{"compound": "hcp Zr", "method": "r2SCAN meta-GGA", "(ρλ)_c [10⁻¹⁶ Ω m²]": 11.77}
{"compound": "rhombohedral Sb", "space_group": "#166", "method": "DFT (PBEsol)", "remark": "doubtful", "(ρλ)_c [10⁻¹⁶ Ω m²]": 88.23}
{"compound": "LaRu2P2", "space_group": "I4/mmm", "method": "DFT (PBEsol)", "(ρλ)_c [10⁻¹⁶ Ω m²]": 8.203}
{"compound": "TiWGe4", "space_group": "P4/mmm", "method": "r2SCAN meta-GGA", "(ρλ)_c [10⁻¹⁶ Ω m²]": 21.28}